{"compound": "ScPdGe", "space_group": "P-6m2", "method": "r2SCAN meta-GGA", "colour CIELAB (L*)": 78, "colour CIELAB (a*)": 7, "colour CIELAB (b*)": 8, "colour CIELAB (C*)": 11}
{"compound": "InZnHfMg", "space_group": "Pmmm", "method": "r2SCAN meta-GGA", "states at Fermi level with spin-orbit coupling [per eV per atom]": 0.32}
{"compound": "Ba4Sc3UO12", "space_group": "Im-3m", "method": "r2SCAN meta-GGA", "mean Bader charge (Ba) [e]": 1.59, "mean Bader charge (Sc) [e]": 2.09, "mean Bader charge (U) [e]": 2.91, "mean Bader charge (O) [e]": -1.29}
{"compound": "InZnHf₆", "space_group": "P4/mmm", "method": "r2SCAN meta-GGA", "unscreened plasma energy of free electrons [eV]": 3.31, "lowest plasmon [eV]": 14.66, "plasmonic quality −ε1/ε2 at 633 nm": 0.23, "sunlight absorbed by an opaque piece [%]": 38, "daylight through a 10 nm film [%]": 21, "width of hyperbolic range [eV]": 0.00}
{"compound": "Bi₃Pd₃Sr₂", "space_group": "Immm", "method": "r²SCAN+rVV10", "states at the Fermi level [per eV per atom]": 0.30}
{"compound": "CoVGe", "space_group": "Pnma", "method": "r2SCAN meta-GGA", "electrons per atom (filled shells, V 3d)": 3.9, "band centre from the Fermi level (filled shells, V 3d) [eV]": -1.75, "electrons per atom (filled shells, Co 3d)": 8.0, "band centre from the Fermi level (filled shells, Co 3d) [eV]": -1.96, "electrons per atom (filled shells, Ge 4s)": 1.4, "band centre from the Fermi level (filled shells, Ge 4s) [eV]": -9.66}
{"compound": "SmLaNI₂Br", "space_group": "C2/m", "method": "r²SCAN+rVV10", "remark": "4f levels left out", "energy above hull [meV/atom]": 17, "density [g/cm³]": 5.74, "formation energy with spin-orbit coupling [eV/atom]": -1.906}
{"compound": "BaAgScS3", "space_group": "Pnma", "method": "r2SCAN meta-GGA", "electrons per atom (filled shells, Ag 4d)": 9.8, "band centre from the valence band top (filled shells, Ag 4d) [eV]": -4.03, "electrons per atom (filled shells, Ba 5p)": 6.0, "band centre from the valence band top (filled shells, Ba 5p) [eV]": -12.86, "electrons per atom (filled shells, Sc 3d)": 1.6, "electrons per atom (filled shells, S 3p)": 5.0}
{"compound": "Sn₂AgMg", "space_group": "P4/mmm", "method": "r2SCAN meta-GGA", "nearest neighbours (Ag–Sn) [Å]": 3.14, "nearest neighbours (Mg–Sn) [Å]": 3.14}
{"compound": "Bi₂ZnK₃Cs", "space_group": "P6₃/mmc", "method": "r²SCAN+rVV10", "nearest neighbours (Zn–Bi) [Å]": 2.56, "nearest neighbours (K–Bi) [Å]": 3.58, "nearest neighbours (Cs–Zn) [Å]": 3.59, "nearest neighbours (K–K) [Å]": 3.98}
{"compound": "WMo2Te4Se2", "space_group": "P-6m2", "method": "r²SCAN+rVV10", "energy of formation [eV/atom]": -0.37}
{"compound": "Ni2GaO2(BO3)", "space_group": "Pbam", "method": "r²SCAN+U", "bulk modulus [GPa]": 198}
{"compound": "Ga₄PtRh₃", "space_group": "I4/mmm", "method": "r2SCAN meta-GGA", "absorption of a small sphere in water (400 to 700 nm) [μm²/μm³]": 18, "absorption of a small sphere in water (700 to 1350 nm) [μm²/μm³]": 7.8}
{"compound": "DyPtGe2", "space_group": "Immm", "method": "r2SCAN meta-GGA", "interband ε2 (0.5 eV)": 33, "interband ε2 (0.75 eV)": 28, "interband ε2 (1 eV)": 20, "interband ε2 (1.25 eV)": 16, "interband ε2 (1.5 eV)": 19, "interband ε2 (2 eV)": 19}
{"compound": "TcCeAsN", "space_group": "P4/nmm", "method": "r2SCAN meta-GGA", "mean interband ε2 from 800 to 2500 nm": 20}
{"compound": "Cu3Mo2O8(OH)2", "space_group": "P-1", "method": "r²SCAN+U", "electrons per atom (filled shells, H 1s)": 0.3, "band centre from the valence band top (filled shells, H 1s) [eV]": -6.30}
{"compound": "Zn₃IrBa", "space_group": "P4/nmm", "method": "r2SCAN meta-GGA", "resistivity times mean free path along worst axis [×10⁻¹⁶ Ω m²]": 17.3}
{"compound": "Sn₂Ni₂NbLa", "space_group": "Pmn2₁", "method": "r2SCAN meta-GGA", "mean Bader basin volume (La) [Å³]": 22.3, "mean Bader basin volume (Nb) [Å³]": 16.6, "mean Bader basin volume (Ni) [Å³]": 17.2, "mean Bader basin volume (Sn) [Å³]": 26.1}
{"compound": "PdY₄Te₂Se", "space_group": "P2/m", "method": "r²SCAN+rVV10", "elastic constant (C46) [GPa]": 17.8}
{"compound": "NbTaSi₂Sb₂", "space_group": "P4mm", "method": "r2SCAN meta-GGA", "resistivity times mean free path along worst axis [×10⁻¹⁶ Ω m²]": 51.8}
{"compound": "Ga₂PtNiSr", "space_group": "P4/nmm", "method": "r2SCAN meta-GGA", "electrons per atom (filled shells, Ga 4p)": 2.4, "band centre from the Fermi level (filled shells, Ga 4p) [eV]": -3.00}
{"compound": "Ag₄Y₅Ca", "space_group": "P4/mmm", "method": "r2SCAN meta-GGA", "unscreened plasma energy of free electrons [eV]": 3.36, "least unscreened plasma energy over polarisations [eV]": 2.14, "lowest plasmon [eV]": 11.15, "plasmonic quality −ε1/ε2 at 633 nm": 0.79, "sunlight absorbed by an opaque piece [%]": 39, "daylight through a 10 nm film [%]": 51}
{"compound": "Pt₂YO₆", "space_group": "P3̄1m", "method": "r2SCAN meta-GGA", "resistivity times mean free path along worst axis [×10⁻¹⁶ Ω m²]": 49.5, "spin polarisation of current [%]": -95}
{"compound": "PuTh₂Sr₃N₆", "space_group": "C2/m", "method": "r2SCAN meta-GGA", "effective density of valence states at 300 K [per cm³]": 3.5e+19, "distance to the next valence band of its spin [eV]": 0.08, "distance to the valence top of the other spin [eV]": 0.56}